First-principles data

1. tin on the silicon site near the SiO<sub>2</sub>/Si<sub>3</sub>N<sub>4</sub> interface, a-SiO<sub>2</sub> side, 1.2 Å from interface 2, local coordination 1 N + 3 O: HISS (remark: one site in one model; shallow levels aren't counted) stable charge state q at E<sub>F</sub> = E<sub>V</sub> (amorphous Si<sub>3</sub>N<sub>4</sub>) 0.00 e, thermodynamically stable charge state for E<sub>F</sub> at the a-Si<sub>3</sub>N<sub>4</sub> CBM -2 e